* wurtzite GaN in P63mc, Ca on Ga's site next to In on Ga's site, charge 0, spin 1/2, about C1 symmetry, nucleus: Ga with 4 N at 1.93 to 1.96 Å, 1.96 Å from the atom with the most spin: PBEsol on HSE06 geometries ⁶⁹Ga quadrupole coupling constant 13.9 MHz, atomic spin population (Voronoi partitioning) -0.002 electrons
* β-Ga2O3, C substituting for O paired with Fe substituting for Ga, charge +3, spin 2, on the Ga site with 6 O at a mean 2.00 Å and the O site with 3 Ga at a mean 1.87 Å, about Cs symmetry, nucleus: Ga with 5 O at 1.88 to 2.03 Å, 3.52 Å from the atom with the most spin, mean of 2 alike: r2SCAN on HSE06 geometries ⁶⁹Ga quadrupole coupling constant 21.0 MHz, atomic spin population (Voronoi partitioning) 0.004 electrons